Simulation summary

trirutile-type lithium hexafluorotitanate, (101) face, LiF-terminated, with F beneath, from the bulk band edges by DFT-HSE06 => VBM depth below vacuum 10.48 eV
KAgSe (space group P4/nmm), (110) face, terminated by half a plane of Ag, with KSe beneath, from the bulk band edges by DFT-HSE06 => VBM depth below vacuum 4.35 eV
PbTi2O6 (space group C2/m), (001) surface, ending in O over Pb, from the bulk band edges by DFT-r2SCAN => VBM depth below vacuum 7.33 eV
Ag2ScGaSe4 (space group I-4), (110) face, AgGaSe2-terminated, with Se beneath, from the bulk band edges by DFT-HSE06 => VBM depth below vacuum 6.59 eV
Sc7CBr12 (space group R3), (13-41) face, terminated by 3 Br (out of CBr12), with Sc, 3 Sc, CBr9 (out of CBr12) and 3 Sc beneath, from the bulk band edges by r2SCAN+rVV10 => VBM depth below vacuum 3.76 eV
rock-salt chromium nitride, (111) face, terminated by half a plane of N, with Cr beneath, from the bulk band edges by DFT-HSE06 => VBM depth below vacuum 6.73 eV
α-magnesium nitride, (111) face, terminated by 3 Mg, with 3 Mg and 6 Mg beneath, from the bulk band edges by DFT-HSE06 => VBM depth below vacuum 4.08 eV
Ag2HgGeTe4 (space group I-4), (112) face, Te-terminated, with Ag2HgGe beneath, from the bulk band edges by r2SCAN+rVV10 => VBM depth below vacuum 5.76 eV
MnWF6 (space group R-3), (01-12) face, F-terminated, with 2 F beneath, from the bulk band edges by DFT-HSE06 => VBM depth below vacuum 6.70 eV
MgCdSn2P4 (space group I-4), (110) face, MgSnP2-terminated, with CdSnP2 beneath, from the bulk band edges by DFT-HSE06 => VBM depth below vacuum 5.66 eV
Zn2Sn2Sb3As (space group C2), (001) surface, ending in half a plane of Sb over Zn, from the bulk band edges by r2SCAN+rVV10 => VBM depth below vacuum 4.53 eV
Sr2Sn (space group Pnma), (101) face, Sn-terminated, with Sr beneath, from the bulk band edges by DFT-r2SCAN => VBM depth below vacuum 3.03 eV
SCBO (space group I4/mcm), (112) face, terminated by O (out of 3 O), with B, 2 O, Cu, 2 O (out of 3 O) and Sr2Cu2B2O2 beneath, from the bulk band edges by DFT-HSE06 => VBM depth below vacuum 6.72 eV
AgGaTeSe (space group Cc), (11-1) face, Ag-terminated, with Se beneath, from the bulk band edges by r2SCAN+rVV10 => VBM depth below vacuum 5.36 eV
parakeldyshite (Na2ZrSi2O7), (011) face, Na-terminated, with O beneath, from the bulk band edges by DFT-r2SCAN => VBM depth below vacuum 6.38 eV
CaGa4O7 (space group C2/c), (100) face, O-terminated, with Ga beneath, from the bulk band edges by DFT-r2SCAN => VBM depth below vacuum 7.26 eV
ordered Ge0.1875Si0.8125 (space group P1), (12-1) face, GeSi7-terminated, with Ge2Si6 beneath, from the bulk band edges by DFT-HSE06 => VBM depth below vacuum 5.24 eV
lanthanum tantalate (space group C2/c), (110) face, LaO-terminated, with O beneath, from the bulk band edges by DFT-r2SCAN => VBM depth below vacuum 5.13 eV
K2NaGaP2 (space group Ibam), (010) surface, ending in K over P, from the bulk band edges by DFT-HSE06 => VBM depth below vacuum 2.42 eV
Sr4RhO6 (space group R-3c), (10-11) face, Sr-terminated, with 2 O beneath, from the bulk band edges by DFT-r2SCAN => VBM depth below vacuum 3.19 eV
alpha-Ba2ZrF8, (011) face, F-terminated, with Ba, F, F and 2 F beneath, from the bulk band edges by DFT-r2SCAN => VBM depth below vacuum 7.64 eV
lead titanate (space group P21/m), (001) face, O-terminated, with O and Pb beneath, from the bulk band edges by DFT-HSE06 => VBM depth below vacuum 5.83 eV [lab value: PbTiO3 (P4mm): ionisation energy = 6.9 eV (valence band maximum relative to vacuum)]
orthorhombic Ba2SiO4 (space group Pnma), (100) surface, ending in Ba over 3 O, Si and BaO, from the bulk band edges by DFT-r2SCAN => VBM depth below vacuum 5.30 eV
MgSi2B12 (space group Pnma), (101) face, B-terminated, with SiB3 beneath, from the bulk band edges by DFT-HSE06 => VBM depth below vacuum 5.37 eV